{"compound": "CdHg₃Mg₄S₂Se₆", "space_group": "Cm", "system": "uniaxial [010] strain of +2%, laterally clamped", "method": "DFT (PBEsol)", "remark": "doubtful: the gap is so narrow that the bands may be inverted", "directionally averaged hole effective mass (harmonic mean) [mₑ]": 0.132}
{"compound": "C₂₂H₁₄N₂", "space_group": "P2₁/c", "system": "under 2 GPa", "method": "r2SCAN+D3(BJ)", "directionally averaged hole effective mass (harmonic mean) [mₑ]": 1.827}
{"compound": "BaLi₄P₂ (barium lithium phosphide)", "space_group": "R-3m", "method": "DFT (LDA)", "directionally averaged hole effective mass (harmonic mean) [mₑ]": 0.446}
{"compound": "C₄Br₆", "space_group": "C2/m", "method": "r2SCAN+D3(BJ)", "remark": "doubtful", "directionally averaged hole effective mass (harmonic mean) [mₑ]": 1.774}
{"compound": "N", "space_group": "Immm", "system": "under 6 GPa", "method": "r2SCAN+D3(BJ)", "remark": "doubtful", "directionally averaged hole effective mass (harmonic mean) [mₑ]": 2.979}
{"compound": "CaIn₂BaCl₆ (calcium indium barium chloride)", "space_group": "R3", "system": "in the CaIn₂PbCl₆ lattice", "method": "DFT (r2SCAN)", "remark": "doubtful: two programs disagree under PBEsol", "directionally averaged hole effective mass (harmonic mean) [mₑ]": 3.882}
{"compound": "C6H5BrN2", "space_group": "P-1", "method": "rVV10", "remark": "doubtful", "directionally averaged hole effective mass (harmonic mean) [mₑ]": 3.403}
{"compound": "rhombohedral ScCuO₂", "system": "+4.5% biaxial strain parallel to (11-20), zero out-of-plane strain", "method": "TASK", "remark": "doubtful", "directionally averaged hole effective mass (harmonic mean) [mₑ]": 1.244}
{"compound": "ordered Ge₁.₅Si₁.₅N₄", "space_group": "R3", "system": "uniaxial [0001] strain of +3%, laterally clamped", "method": "DFT (LDA)", "remark": "doubtful", "directionally averaged hole effective mass (harmonic mean) [mₑ]": 1.287}
{"compound": "C2H6Zn", "space_group": "P21/c", "system": "at 4 GPa", "method": "TASK", "remark": "doubtful", "directionally averaged hole effective mass (harmonic mean) [mₑ]": 1.707}
{"compound": "Cs3VO4", "space_group": "Imm2", "system": "on the lattice of Cs3TaO4", "method": "HLE17", "remark": "doubtful", "directionally averaged hole effective mass (harmonic mean) [mₑ]": 7.227}
{"compound": "Cs₂NiF₅ (cesium nickel fluoride)", "space_group": "P4/mmm", "method": "hybrid DFT (HSE06)", "remark": "doubtful", "directionally averaged hole effective mass (harmonic mean) [mₑ]": 1.655}
{"compound": "KYIn₂Cl₆ (potassium yttrium indium chloride)", "space_group": "R3", "system": "under +1.5% shear between [1-100] and [0001]", "method": "DFT (PBEsol)", "directionally averaged hole effective mass (harmonic mean) [mₑ]": 2.699, "E_strained − E_unstrained [meV/atom]": 0.129, "shearing stress (τ) [GPa]": 0.089}
{"compound": "C₅H₅Cl₃Ti", "space_group": "P2₁/m", "system": "under 2 GPa", "method": "DFT (LDA)", "remark": "doubtful", "directionally averaged hole effective mass (harmonic mean) [mₑ]": 3.721}
{"compound": "W3MoO12", "space_group": "I4mm", "system": "at 6 GPa", "method": "mTASK", "remark": "doubtful", "directionally averaged hole effective mass (harmonic mean) [mₑ]": 1.505}
{"compound": "InGaAl₅P₇ (indium gallium aluminum phosphide)", "space_group": "R3m", "system": "+2% biaxial strain parallel to (0001), zero out-of-plane strain", "method": "DFT (PBEsol)", "directionally averaged hole effective mass (harmonic mean) [mₑ]": 0.375, "E_strained − E_unstrained [meV/atom]": 10.25, "average in-plane normal stress (+ tensile, − compressive) [GPa]": 3.735}
{"compound": "Cs₂ZrClBr₅", "space_group": "I4mm", "method": "vdW-DF-cx", "remark": "doubtful", "directionally averaged hole effective mass (harmonic mean) [mₑ]": 1.139}
{"compound": "TiSnPtS₆ (titanium tin platinum sulfide)", "space_group": "P3m1", "system": "+1.6% biaxial strain parallel to (0001), zero out-of-plane strain", "method": "rev-vdW-DF2", "remark": "doubtful: the gap is so narrow that the bands may be inverted", "directionally averaged hole effective mass (harmonic mean) [mₑ]": 1.292}
{"compound": "CaZrPb₂O₆ (calcium zirconium lead oxide)", "space_group": "P4mm", "method": "SCAN", "remark": "doubtful", "directionally averaged hole effective mass (harmonic mean) [mₑ]": 1.462}
{"compound": "Nb₂MoO₈ (niobium molybdenum oxide)", "space_group": "Cmm2", "system": "+1% (001) biaxial strain", "method": "DFT (r2SCAN)", "directionally averaged hole effective mass (harmonic mean) [mₑ]": 2.428, "average in-plane normal stress (+ tensile, − compressive) [GPa]": 4.776}
{"compound": "C16H11ClO", "space_group": "P1", "method": "rVV10", "directionally averaged hole effective mass (harmonic mean) [mₑ]": 2.541}
{"compound": "IF₃", "space_group": "P-1", "method": "r2SCAN+D3(BJ)", "directionally averaged hole effective mass (harmonic mean) [mₑ]": 1.525}
{"compound": "CsHgTlCl₆ (cesium mercury thallium chloride)", "space_group": "P312", "method": "hybrid DFT (HSE06)", "remark": "doubtful", "directionally averaged hole effective mass (harmonic mean) [mₑ]": 4.614}
{"compound": "F", "space_group": "R-3m", "method": "DFT (LDA)", "remark": "doubtful", "directionally averaged hole effective mass (harmonic mean) [mₑ]": 4.939}